Q: What does DFT (LDA) give for AlB3P4 (P-43m) (+4.5% [111] uniaxial strain)?
A: The atomic volume is 13.8 Å^3/atom.

Q: What does DFT-PBEsol give for SnGe6Si3 (Cm) (-1.2% uniaxial strain along [100])?
A: The a-axis lattice constant is 13.15 Å, the cell parameter along the b axis is 4.018 Å, the c lattice constant is 9.839 Å, the density is 4.669 g/cm^3, the average nearest-neighbor distance ⟨d_NN⟩ is 2.415 Å and the d_min(Ge–first shell) is 2.377 Å.

Q: What does DFT-PBEsol give for ordered Sn0.375Si0.125Ge0.5 (P-43m)?
A: The DOS within ~0.2 eV of E_F is 0.043 states/eV per atom.

Q: What does DFT (LDA) give for Ti2CaS4 (C2/m) (remark: doubtful: it includes the strain energy of another functional's geometry)?
A: The structural energy difference relative to the P2/m form is 17.69 meV atom⁻¹.